First-principles data

NaLaLu2O5 in Cm was studied in HSE06 hybrid DFT, where its calculated band gap Eg equals 5.5 eV.

Within HSE06 hybrid DFT, Na4UO5 in I4/m is found to have a calculated band gap Eg of 4.1 eV.